r²SCAN-L run on TiRhGe in P-62m finished: formation energy per atom = -0.7 eV/atom
PBEsol run on K3La3S3Te2Se in Cm (remark: without LO-TO splitting) finished: highest optical phonon frequency at Γ = 214 cm^-1